Computed values

Lead on a lattice site (Pb_Sb) in rhombohedral Sb (1 in 32) was studied in PBEsol, where its lattice constant a equals 4.315 Å, its lattice constant c equals 11.14 Å, its mean distance from the doped site to its 6 nearest neighbours equals 3.139 Å and its change in volume per atom equals -0.131 %.

The (001) surface of MgFe2O3 (space group I4/mmm) (19.3 Å film) was studied in PBEsol, where its net moment equals 1.33 μB/atom.

Within PBEsol, the (10-10) surface of Pd2As (space group P-62m) (17.3 Å film) is found to have a work function of 4.88 eV.

The (0001) surface of low quartz (SiO2) (5.5 Å film) was studied in rigid-ion Morse (force field), where its surface energy equals 2.65 J/m2. As measured, SiO2 (quartz, P3121) has a mean surface energy of 0.78 J/m² (powder).

SnSi2Ge3 (space group Cm) was studied in PBEsol, where its lattice constant a equals 7.023 Å, its lattice constant b equals 12.14 Å and its lattice constant c equals 4.048 Å.

The (11-20) surface of In3GaAlAs5 (space group R3m) (4.2 Å film) was studied in PBE, where its electron affinity equals 3.41 eV.

Zn5S2SeTe2 (space group Imm2) was studied in PET-OMat-S+D3(BJ) (machine-learned potential), where its energy of formation equals -0.60 eV/atom.

A sheet of CdCl2 (space group P-4m2) (5 layers) was studied in LDA, where its electron affinity equals 4.71 eV.

Within PET-OMat-S (machine-learned potential), a neutral N-on-C antisite in Ti2CN (space group P4/mmm) (32-atom cell, from the pure elements) is found to have a defect formation energy of -1.73 eV.

A molybdenum-on-tungsten substitution (Mo_W) in NbWCN (space group P3m1) (1 in 9) was studied in PET-OMAD-S (machine-learned potential), where its substitution energy equals -0.23 eV.

Within PBE, a gold-on-palladium substitution (Au_Pd) in HfPd2 (space group I4/mmm) (1 in 18) is found to have a density of states within about 0.4 eV of the Fermi level of 0.507 states/eV per atom.

Be2ZnF6 (space group C222) was studied in r²SCAN, where its density equals 2.453 g/cm³, its mean distance to the nearest neighbour equals 1.584 Å, its lattice constant a equals 5.000 Å, its lattice constant b equals 9.360 Å, its lattice constant c equals 5.712 Å and its mean distance from Be to its 4 nearest neighbours equals 1.545 Å.